DFT results

1. amorphous MoO₃ slab with a surface OH density of 4.1 per nm², modeling the native oxide on molybdenum, MoCl5 adsorbed on a full inhibitor layer of bis(dimethylamino)dimethylsilane (bound by SiMe2(NMe2)2 + H* → SiC4H12N* + C2H7N; 2.0 per nm²), simulation cell cross-section 1.46 nm²: r2SCAN+rVV10 (remark: a structure isn't fully relaxed; one patch of a glass that a learned potential made) shortest distance from the molecule's Mo to an inhibitor's N 2.44 Å, height of the precursor's Mo above the undisturbed layer's top heavy atom 1.2 Å, net Bader charge of the adsorbed molecule -0.21 e